Simulation summary

Task: estimate the HSE06+rVV10 on r2SCAN+rVV10 geometries result for one Hf atom on free-standing monolayer 1T-HfSe2 with two Se vacancies, one in each face and as close as they can be (remark: not checked against measurements; the empty opening is metastable).
Answer: barrier to cross the sheet from its landing position 1.25 eV

Task: estimate the rev-vdW-DF2 on r2SCAN+rVV10 geometries result for one P atom on free-standing monolayer h-BN with a four-atom hole (one N and its three neighbours) whose 6 rim atoms are replaced by O (remark: r2SCAN+rVV10 missed the one such barrier measured; the atom probably desorbs more easily than it passes; assumes that the spin changes freely; partly strain, at r2SCAN+rVV10's lattice constant).
Answer: E<sub>a</sub> for sheet penetration from the landing site 1.82 eV

Q: What does RPBE on r2SCAN+rVV10 geometries give for Re/1H-MoSe<sub>2</sub> free-standing monolayer with a four-Se vacancy cluster made of two adjacent empty columns (one Re atom) (remark: not checked against measurements; the saddle is unconfirmed; leaving the opening costs more)?
A: The barrier to cross the sheet from its landing position is 0.72 eV.

Task: estimate the r2SCAN+rVV10 result for one Ga atom on a free-standing octahedral (1T) PtSe<sub>2</sub> monolayer missing one Se atom from the upper face and a nearest Se atom from the lower face (remark: not checked against measurements; leaving the opening costs more).
Answer: barrier to cross the sheet from its landing position 1.01 eV